Calculated properties

A neutral Pt-on-Sn antisite (Pt_Sn) in CoPt9Sn2 (P4/mmm) (relative to the pure elements, supercell of 24 atoms) was studied in BEEF-vdW (remark: not the ground state; doubtful: it includes the strain energy of another functional's geometry), where its defect formation energy equals 1.31 eV.
A neutral Ti-on-Zr antisite (Ti_Zr) (site 1 of 3) in Zr5TiN6 (P-3m1) (relative to the pure elements, supercell of 36 atoms) was studied in PBEsol, where its defect formation energy equals 0.34 eV.
A neutral Au-on-Bi antisite (Au_Bi) in AuAgBiSe3 (P21/m) (relative to the pure elements, supercell of 24 atoms) was studied in optB86b-vdW (remark: doubtful: it includes the strain energy of another functional's geometry), where its defect formation energy equals 1.47 eV.
A neutral Ag vacancy (next to 6 Ag and 6 Pd) in Pd7Ag5 (Pmm2) (36-atom cell, Pd-rich) was studied in PET-OMat-S (machine-learned potential), where its defect formation energy equals 1.00 eV.
Within N12, a neutral S vacancy (V_S) (next to 3 Cd and 1 Zn) in Cd2HgZnS4 (P1) (relative to the pure elements, supercell of 32 atoms) (remark: doubtful: it includes the strain energy of another functional's geometry) is found to have a defect formation energy of 2.51 eV.
Within LDA, a neutral Te vacancy (V_Te) (site 4 of 7) in ordered CdSe0.125Te0.875 (R3m) (relative to the pure elements, supercell of 48 atoms) (remark: doubtful: it includes the strain energy of another functional's geometry) is found to have a defect formation energy of 3.19 eV.
Within PBEsol, a neutral Sn-on-Ga antisite (Sn_Ga) (5-fold site) in Sr2Rh4Ga3Sn (P-4m2) (relative to the pure elements, supercell of 30 atoms) is found to have a defect formation energy of 0.04 eV.
The neutral C interstitial (C_i) in V3Pd2 (I4/mmm) (relative to the pure elements, supercell of 25 atoms) was studied in OFR2 (remark: doubtful: it includes the strain energy of another functional's geometry), where its defect formation energy equals -0.42 eV.
Within SOGGA11, a neutral Zr vacancy (V_Zr) (next to 2 In and 10 Zr) in Zr7In (Fm-3m) (In-rich limit, 32-atom supercell) (remark: doubtful: it includes the strain energy of another functional's geometry) is found to have a defect formation energy of 1.39 eV.
Within PBEsol, a neutral Cd vacancy (V_Cd) (site 4 of 6) in ordered CdSe0.5Te0.5 (Pm) (relative to the pure elements, supercell of 24 atoms) is found to have a defect formation energy of 2.77 eV.
Within LDA, a neutral Al-on-P antisite (Al_P) (4-fold site) in La2Ni4AlP3 (P-4m2) (relative to the pure elements, supercell of 30 atoms) (remark: doubtful: it includes the strain energy of another functional's geometry) is found to have a defect formation energy of 0.49 eV.
Within PBEsol, a neutral Ti vacancy in Ti2Rh9Cu (P4/mmm) (48-atom cell, from the pure elements) is found to have a defect formation energy of 4.94 eV.
Within PBEsol, neutral interstitial Pb (Pb_i) in Pb3SSe2 (P-1) (relative to the pure elements, supercell of 24 atoms) is found to have a defect formation energy of 2.73 eV.
Within optB88-vdW, a neutral Pd-on-As antisite in Pd4Cu3As (I4/mmm) (32-atom cell, from the pure elements) (remark: doubtful: it includes the strain energy of another functional's geometry) is found to have a defect formation energy of 0.02 eV.
The neutral N interstitial (N_i) in Ca2Pt3Zn (R-3m) (relative to the pure elements, supercell of 24 atoms) was studied in r2SCAN+SOC, where its defect formation energy equals 1.82 eV.
The neutral C interstitial (C_i) in VMo2 (I4/mmm) (Mo-rich limit, 27-atom supercell) was studied in PET-OMat-S (machine-learned potential), where its defect formation energy equals 0.25 eV.
A neutral Se vacancy (V_Se) (site 3 of 3) in a sheet of In3GaSe3S (relative to the pure elements, supercell of 32 atoms) was studied in r2SCAN+D3(BJ)-ATM (remark: doubtful: it includes the strain energy of another functional's geometry), where its defect formation energy equals 2.19 eV.
A neutral Ga vacancy (V_Ga) (next to 3 P and 1 Sb) in InGaPSb (Cm) (relative to the pure elements, supercell of 36 atoms) was studied in TM (remark: doubtful: it includes the strain energy of another functional's geometry), where its defect formation energy equals 2.80 eV.
Within PET-MAD-S 1.6 (machine-learned potential), a neutral Pd-on-Pt antisite (Pd_Pt) in PtPd4Cu3 (Pmma) (relative to the pure elements, supercell of 32 atoms) is found to have a defect formation energy of 0.15 eV.
A neutral Au vacancy (V_Au) in SrAuSi (P63/mmc) (relative to the pure elements, supercell of 24 atoms) was studied in r2SCAN+SOC (remark: doubtful: it includes the strain energy of another functional's geometry), where its defect formation energy equals 2.35 eV.
A neutral I vacancy (V_I) in Na2HSI (P21/m) (relative to the pure elements, supercell of 40 atoms) was studied in LDA (remark: doubtful: it includes the strain energy of another functional's geometry), where its defect formation energy equals 3.96 eV.
A neutral Fr vacancy (V_Fr) in Fr2PdBr6 (Fm-3m) (relative to the pure elements, supercell of 36 atoms) was studied in SCAN+rVV10 (remark: doubtful: it includes the strain energy of another functional's geometry), where its defect formation energy equals 5.69 eV.
A neutral Mg vacancy (V_Mg) in Mg2Y3Ag (P4/mmm) (relative to the pure elements, supercell of 24 atoms) was studied in HSE06 (remark: doubtful: it includes the strain energy of another functional's geometry), where its defect formation energy equals 1.69 eV.
A neutral B vacancy (V_B) (3-fold site) in HfNb2B4 (Immm) (relative to the pure elements, supercell of 35 atoms) was studied in SevenNet-l3i5 (machine-learned potential), where its defect formation energy equals 1.75 eV.